NaLiGaGe in P-3m1 by r²SCAN -> ΔEf -0.3 eV/atom
ReFeNi2 in P-1 by r²SCAN -> ΔEf 0.0 eV/atom
pentatitanium trisilicide in I4/mcm by r²SCAN -> ΔEf -0.8 eV/atom [expt.: Ti5Si3 (hexagonal, P63/mcm): formation enthalpy -579.9 kJ/mol, or -0.7513 eV/atom]
BiWO4 in C2/m by r2SCAN+U -> ΔEf -1.8 eV/atom
BaHgO2 in I4/mcm by r²SCAN -> ΔEf -1.7 eV/atom
Sr3BiO5 in P21/c by r²SCAN -> ΔEf -2.4 eV/atom
VAu in I41/amd by r²SCAN -> ΔEf -0.1 eV/atom
Cs26Al2P6Te7 in P-3 by SCAN -> ΔEf -0.8 eV/atom
NbWB2 in I41md by r²SCAN -> ΔEf -0.6 eV/atom
chromium diboride in I41/amd by r²SCAN -> ΔEf -0.3 eV/atom [expt.: CrB2 (C32, hexagonal, P6/mmm): formation enthalpy -31 kcal/mol]
Zn2Au2O3 in C2/m by r²SCAN -> ΔEf -0.9 eV/atom
CrRu3O8 in Cmmm by r²SCAN -> ΔEf -1.5 eV/atom
Mn7SiO16 in Cmmm by r2SCAN+U -> ΔEf -2.0 eV/atom
In2SnO5 in C2/c, no spin by r²SCAN -> ΔEf -1.8 eV/atom
La3NbS5 in Cm by r2SCAN+rVV10 -> ΔEf -2.2 eV/atom
NaZn2 in Fd-3m by r²SCAN -> ΔEf 0.0 eV/atom